Calculated properties

In2SeS (space group P3m1), ordering with P3m1 symmetry, 33% of pairs unlike
functional: PBE+D3(BJ)
E_rel (reference: P-6m2 ordering, 33% unlike pairs): -0.114 meV per atom